BaRaPdO₃ in #15 | r²SCAN | volume: 18 Å³ per atom
Ba₃In₂WO₉ in #164 | r²SCAN | volume: 14 Å³ per atom